ZrTh2O6 [No. 44] by hybrid DFT (HSE06) => formation enthalpy -3.80 eV atom⁻¹
Mg4ZnO5 [I4/m], no spin by DFT (r2SCAN) => formation enthalpy -2.69 eV atom⁻¹
V6Ta2Hf [No. 164] by DFT-PBE => formation enthalpy -0.05 eV atom⁻¹
FeNiBe4 [P4/mmm] by DFT (r2SCAN) => formation enthalpy -0.20 eV atom⁻¹
Zn3Ni2Zr [No. 191] by DFT (r2SCAN) => formation enthalpy -0.29 eV atom⁻¹
Mn2NaKO4 [No. 11] by r²SCAN+U+rVV10 => formation enthalpy -1.99 eV atom⁻¹
copper diselenite [No. 15] by r²SCAN+rVV10 => formation enthalpy -0.78 eV atom⁻¹
GaAsO3 [No. 148] by DFT (r2SCAN) => formation enthalpy -1.65 eV atom⁻¹
NiZr2As2 [No. 194] by DFT (r2SCAN) => formation enthalpy -1.14 eV atom⁻¹
RhHfGe [No. 189] by DFT (r2SCAN) => formation enthalpy -0.93 eV atom⁻¹
AgCr2C [No. 187] by DFT (r2SCAN) => formation enthalpy 0.21 eV atom⁻¹
Sr3Fe2O9H4 [No. 1] by r²SCAN+rVV10 => formation enthalpy -1.98 eV atom⁻¹
ScCeSrO4 [No. 36] by r²SCAN+U => formation enthalpy -3.63 eV atom⁻¹
Sb2AsBr2 [No. 12] by r²SCAN+rVV10 => formation enthalpy -0.31 eV atom⁻¹
NaSrO2H [No. 129] by r²SCAN+rVV10 => formation enthalpy -1.99 eV atom⁻¹
MgAcCsTe3 [No. 63] by DFT (r2SCAN) => formation enthalpy -1.55 eV atom⁻¹
RbNa2LiBe2F8 [P-3m1] by DFT (r2SCAN) => formation enthalpy -3.27 eV atom⁻¹
BiPbCs [No. 15] by DFT (r2SCAN) => formation enthalpy -0.33 eV atom⁻¹
barium nickelate [No. 62], non-spin-polarized by DFT-PBE => formation enthalpy -1.69 eV atom⁻¹
Rb3(OH)3·2H2O [Pm] by r²SCAN+rVV10 => formation enthalpy -1.34 eV atom⁻¹
Hg4MnTe5 [I-4] by r²SCAN+rVV10 => formation enthalpy -0.23 eV atom⁻¹
CsK4Cl5 [P4/nmm] by r²SCAN+rVV10 => formation enthalpy -2.27 eV atom⁻¹
Sr5Rh8Ge5 [Amm2], no spin by DFT (r2SCAN) => formation enthalpy -0.59 eV atom⁻¹
V2BeO6 [No. 139] by DFT (r2SCAN) => formation enthalpy -2.58 eV atom⁻¹